Formula  System  Theory  Remark  Result
amorphous InGaO_x (In/Ga = 1/2)  Ga atom (bonded to 5 O; 3.47 Å from the defect) at interstitial H (charge -1; as H on metal; nearest metals In at 1.8 Å, In at 1.9 Å, Ga at 2.6 Å, Ga at 3.0 Å and Ga at 3.1 Å)  DFT (r2SCAN)  not checked against measurements; a learned potential made the glass; usually not the lowest form at this charge; includes a lasting rearrangement of the glass; without the cell's charged background, about 0.2 eV higher per unit of positive charge; with the core hole its sign may differ  initial-state gallium 1s core-electron binding energy minus its mean value in the film without defects -0.11 eV; Ga 1s binding energy shift in the initial-state approximation, relative to the same atom without the defect -0.06 eV
Si4O5N2 on Si(001)  Si dangling bond (backed by three Si, a centre of the Pb family) near the interface, 0.9 Å into the Si from interface 1, total charge 0, reaction: Si• + H2 → Si-H + H  RPBE  one path at one site in one model; the same calculation in HSE06 missed its lab check  asymptotic reaction energy (separated reactants to separated products) 1.55 eV
antipolar orthorhombic (Pbca) HfO2 with La on 6.25% of the cation sites and Nb on 6.25% of the cation sites  clamped to the polar phase's (001) plane at -2% biaxial strain, in its own lowest orientation, one quasi-random Hf28La2Nb2O64 cell  r2SCAN+rVV10  -  effective coordination number (ECN) of La 6.9; mean interatomic distance from La to its bonded neighbors 2.370 Å; effective coordination number (ECN) of Hf 6.8; mean interatomic distance from Hf to its bonded neighbors 2.136 Å; effective coordination number (ECN) of Nb 6.6; mean interatomic distance from Nb to its bonded neighbors 2.053 Å
SiH2(NHtBu)2 adsorbed on α-cristobalite SiO2(101) with 4.9 F per nm²  molecular adsorbate, areal density 0.61 nm⁻²  rev-vdW-DF2//r2SCAN+rVV10  not checked against measurements  energy of adsorption, negative when adsorption is favorable -0.51 eV
co-substituted orthorhombic Hf0.5Zr0.5O2 (space group Pbcn, No. 60) with 3.12% La occupancy of the cation sites and 1.56% H occupancy of the anion sites  unstressed, disorder represented by a single Zr16Hf15LaO63H quasirandom cell  DFT (r2SCAN)  not checked against measurements  energy relative to the polar o-phase (Pca2_1) 48.1 meV per formula unit
amorphous phase of In-Ga-Zn-O with 1:2:1 cation stoichiometry  O atom (bonded to 1 In and 2 Ga; to 2 In and 2 Ga without the defect; 3.34 Å from the defect) at an O vacancy holding one H (charge -1; as H on metal; the missing O was bonded to 1 In and 2 Ga; nearest metals Ga at 1.7 Å, Ga at 2.1 Å, Ga at 2.5 Å, In at 3.2 Å and In at 3.4 Å)  HSE06 on r2SCAN geometries  such values missed their lab check; a learned potential made the glass; metals trap two of the electrons, and in HSE06 such forms are almost never as stable as charge +1; includes a lasting rearrangement of the glass  ¹⁷O C_Q 4.88 MHz
WOCl4 + HBr → W(OH)BrCl4 (addition, gas phase)  -  ωB97M-V//ωB97X-D3(BJ)  -  transmission coefficient κ (Eckart tunneling, highest TS, 100 °C) 3.9; transmission coefficient κ (Eckart tunneling, highest TS, 200 °C) 2.2; transmission coefficient κ (Eckart tunneling, highest TS, 300 °C) 1.7; transmission coefficient κ (Eckart tunneling, highest TS, 400 °C) 1.5
anatase TiO2 co-doped with 1 Nd and 1 Ta on Ti sites per 16 formula units  minimum-energy configuration among those examined, symmetry P1, at zero applied stress, ideal anatase axes ordered a ≤ b  PBEsol on r2SCAN+rVV10 geometries  not checked against measurements  mean Born effective charge Z*aa of Ti 6.23 e; average Born dynamical charge of Ti along b 6.26 e; mean Born effective charge Z*cc of Ti 5.38 e; mean Born effective charge Z*aa of Nd 4.23 e; average Born dynamical charge of Nd along b 4.45 e; mean Born effective charge Z*cc of Nd 4.48 e